Calculated properties

- Ti3Se2 (I4/mmm): rVV10 elastic constant C33 56.48 GPa, elastic constant C44 17.23 GPa, Poisson's ratio (Hill average) 0.234
- NiRh2LaB (P4/mmm): hybrid DFT (HSE06) elastic constant C33 268.3 GPa, elastic constant C44 43.08 GPa, Poisson's ratio (Hill average) 0.338, longitudinal speed of sound in a polycrystal 5.190 km/s, transverse speed of sound in a polycrystal 2.569 km/s, elastic Debye temperature 350.7 K
- AgCu (P6/mmm): DFT-PBEsol elastic constant C33 171.1 GPa, elastic constant C44 23.07 GPa, Poisson's ratio (Hill average) 0.360, longitudinal speed of sound in a polycrystal 4.146 km/s, transverse speed of sound in a polycrystal 1.938 km/s, elastic Debye temperature 257.1 K
- YFe2SiP (I4mm): DFT-PBEsol elastic constant C33 254.7 GPa, elastic constant C44 122.0 GPa, Poisson's ratio (Hill average) 0.224, longitudinal speed of sound in a polycrystal 7.169 km/s, transverse speed of sound in a polycrystal 4.278 km/s, elastic Debye temperature 586.6 K
- Zr2SiPTe2 (P-4m2): HSE06+D3(BJ) elastic constant C33 68.22 GPa, elastic constant C44 47.78 GPa, Poisson's ratio (Hill average) 0.197
- Mo2Ti2N3 (I4/mmm): hybrid DFT (HSE06) elastic constant C33 677.3 GPa, elastic constant C44 143.2 GPa, Poisson's ratio (Hill average) 0.250, longitudinal speed of sound in a polycrystal 8.795 km/s, transverse speed of sound in a polycrystal 5.079 km/s, elastic Debye temperature 767.6 K
- Cd3GeI8 (R-3m): DFT (LDA) elastic constant C33 23.15 GPa, elastic constant C44 5.98 GPa, highest zone-centre vibration of the computed cell 161.2 cm⁻¹, Poisson's ratio (Hill average) 0.286
- CaAs2S4 (R-3m): rev-vdW-DF2 elastic constant C33 47.11 GPa, elastic constant C44 24.19 GPa, Poisson's ratio (Hill average) 0.235
- Ni6SiSb (P4/mmm): DFT-PBEsol elastic constant C33 307.3 GPa, elastic constant C44 105.1 GPa, Poisson's ratio (Hill average) 0.312, longitudinal speed of sound in a polycrystal 6.054 km/s, transverse speed of sound in a polycrystal 3.162 km/s, elastic Debye temperature 467.8 K
- Ca3Sr2La (P4/mmm): DFT-PBEsol elastic constant C33 18.92 GPa, elastic constant C44 15.72 GPa, Poisson's ratio (Hill average) 0.321, longitudinal speed of sound in a polycrystal 3.084 km/s, transverse speed of sound in a polycrystal 1.584 km/s, elastic Debye temperature 151.0 K
- InCu6Li (P-6m2): DFT-PBEsol elastic constant C33 231.0 GPa, elastic constant C44 37.76 GPa, Poisson's ratio (Hill average) 0.334, longitudinal speed of sound in a polycrystal 4.650 km/s, transverse speed of sound in a polycrystal 2.324 km/s, elastic Debye temperature 332.6 K
- TiNi4Al5 (P4/mmm): DFT-PBEsol elastic constant C33 214.3 GPa, elastic constant C44 126.7 GPa, Poisson's ratio (Hill average) 0.282, longitudinal speed of sound in a polycrystal 6.915 km/s, transverse speed of sound in a polycrystal 3.810 km/s, elastic Debye temperature 544.4 K
- In2Rh3Nb (P4/mmm): DFT-PBEsol elastic constant C33 257.0 GPa, elastic constant C44 100.4 GPa, Poisson's ratio (Hill average) 0.323, longitudinal speed of sound in a polycrystal 5.174 km/s, transverse speed of sound in a polycrystal 2.644 km/s, elastic Debye temperature 350.4 K
- W2BiKO8 (I-4): DFT-PBEsol elastic constant C33 102.2 GPa, elastic constant C44 25.51 GPa, Poisson's ratio (Hill average) 0.347, longitudinal speed of sound in a polycrystal 3.870 km/s, transverse speed of sound in a polycrystal 1.873 km/s, elastic Debye temperature 259.6 K
- BaZrV2O8 (P-3m1): BEEF-vdW elastic constant C33 83.70 GPa, elastic constant C44 28.09 GPa, Poisson's ratio (Hill average) 0.300, longitudinal speed of sound in a polycrystal 5.237 km/s, transverse speed of sound in a polycrystal 2.798 km/s, elastic Debye temperature 359.1 K
- Sb2S2Te (R-3m): rev-vdW-DF2 elastic constant C33 38.65 GPa, elastic constant C44 27.20 GPa, Poisson's ratio (Hill average) 0.243
- Ti2YN3 (P-3m1): HISS elastic constant C33 498.7 GPa, elastic constant C44 187.6 GPa, Poisson's ratio (Hill average) 0.240, longitudinal speed of sound in a polycrystal 9.096 km/s, transverse speed of sound in a polycrystal 5.316 km/s, elastic Debye temperature 797.6 K
- Mg3PtZn3Ge2 (P-62m): hybrid DFT (HSE06) elastic constant C33 121.6 GPa, elastic constant C44 22.19 GPa, Poisson's ratio (Hill average) 0.339, longitudinal speed of sound in a polycrystal 4.210 km/s, transverse speed of sound in a polycrystal 2.077 km/s, elastic Debye temperature 267.2 K
- BiCu2LaO2S2 (P4mm): hybrid DFT (HSE06) elastic constant C33 107.0 GPa, elastic constant C44 23.85 GPa, Poisson's ratio (Hill average) 0.316, longitudinal speed of sound in a polycrystal 4.302 km/s, transverse speed of sound in a polycrystal 2.231 km/s, elastic Debye temperature 291.8 K
- RuCu (P4mm): DFT-PBEsol elastic constant C33 251.0 GPa, elastic constant C44 142.4 GPa, Drude plasma energy (mean over directions) 5.442 eV, Drude plasma energy (in the basal plane) 6.298 eV, Drude plasma energy (along c) 3.087 eV, resistivity times mean free path, ρλ (mean over directions) 6.839 10⁻¹⁶ Ω m²
- BaCaZn2Cd2 (P-3m1): DFT-PBEsol elastic constant C33 38.18 GPa, elastic constant C44 3.20 GPa, Poisson's ratio (Hill average) 0.395
- Ni2Ta3 (I4/mmm): DFT-PBEsol elastic constant C33 293.2 GPa, elastic constant C44 102.1 GPa, Poisson's ratio (Hill average) 0.370
- InC3O6H3 (R3m): DFT-PBEsol elastic constant C33 105.7 GPa, elastic constant C44 19.75 GPa, Poisson's ratio (Hill average) 0.379, longitudinal speed of sound in a polycrystal 5.756 km/s, transverse speed of sound in a polycrystal 2.541 km/s, elastic Debye temperature 412.3 K
- BiFrCl6 (R-3): SOGGA elastic constant C33 23.09 GPa, elastic constant C44 2.06 GPa, Poisson's ratio (Hill average) 0.318, longitudinal speed of sound in a polycrystal 1.677 km/s, transverse speed of sound in a polycrystal 0.867 km/s, elastic Debye temperature 91.77 K